Calculated properties

Rb2MnF5 (space group P4/mmm), Ti_Mn, 1 in 4; PBE0 (remark: doubtful); calculated largest gap near E_F 2.821 eV